First-principles data

| compound | space group | system | functional | strain normal to the (0001) plane [%] |
|---|---|---|---|---|
| LiNbO6Sc2 | R3 | +3% biaxial strain in the (0001) plane | HSE06 | -1.655 |